Rh(C2H4)2Cp/HI/H₂ thermal ALD process for Rh on Rh(111), doses: 10 Pa for 2 s then 100 Pa for 10 s then 100 Pa for 10 s, with 5 s purges by a mean-field microkinetic model on rev-vdW-DF2 (worse than guessing on published processes) (remark: this model missed its lab check; the model has no sink for the precursor's carbon, so any that stays limits growth; by-products leave only because the model's crowding weakens their binding; self-limited growth) -> net number of Rh atoms deposited per unit area per cycle at 300 °C 2.1 atoms/nm², net number of Rh atoms deposited per unit area per cycle at 400 °C 2.3 atoms/nm²